## cubic Nb3Te (3 2 1) [Pm-3n]
DFT (r2SCAN) results
γ_surf: 1.8 J/m^2

## tetragonal SnBaNa2Te4 (1 0 0) [I-42m]
r2SCAN+rVV10 results
γ_surf: 0.3 J/m^2

## monoclinic HfAg2SiO5 [P2_1/c]
DFT (r2SCAN) results
volume per atom: 13 Å^3/atom

## Sc3ZrN [P3m1]
DFT (r2SCAN) results
ρ_calc: 4.14 g/cm³
E_hull (compound itself excluded from the hull): 58 meV atom⁻¹
energy of cohesion: 5.34 eV per atom
density of states at the Fermi level: 0.82 per eV per atom

## monoclinic Ga2BaGeSiO8 [C2/c], NSP calculation
DFT (r2SCAN) results
ρ_calc: 4.22 g/cm³
energy of cohesion: 5.49 eV per atom

## monoclinic MoIn2O5 [P2_1/c]
r2SCAN+U results
remark: the magnetic order is undecided
maximum local moment m_max: 1.12 μ_B
magnetization: 0.24 T
energy by which FM order is favored over the best competing order: 0.0 meV per magnetic atom

## rhombohedral NbO2F [R3m]
a fit to the RPA's screening (on r2SCAN's bands) results
screening wavenumber: 1.19 Å⁻¹

## trigonal Ga3Ni2Mn (10-11) [P-3m1]
DFT (r2SCAN) results
remark: perhaps lowered by a distortion
γ_surf: 1.2 J/m^2

## W9Si5 [I4/mcm]
DFT (r2SCAN) results
enthalpy of formation: -0.1 eV per atom

## BeTe [F-43m]
diffusion Monte Carlo on cohesion (with LDA's fixed nodes, against r2SCAN+rVV10) results
DMC correction to the cohesive energy: -0.27 eV per atom

## tetragonal PtNi8 [I4/mmm]
DFT (r2SCAN) results
compression modulus: 224 GPa

## rhombohedral OsKO3 [R-3]
hybrid DFT (HSE06) results
calculated E_gap: 2.1 eV

## monoclinic MoCr2O7 [Cm]
DFT (r2SCAN) results
enthalpy of formation: -2.0 eV per atom

## monoclinic Ga5Si [C2/m]
DFT (r2SCAN) results
magnetization M: 0.0 Bohr magnetons per atom

## orthorhombic Al2B5 [Cmmm]
DFT (r2SCAN) results
enthalpy of formation: 0.0 eV per atom

## monoclinic Cu4GeO4 [C2/m]
DFT (r2SCAN) results
volume per atom: 11 Å^3/atom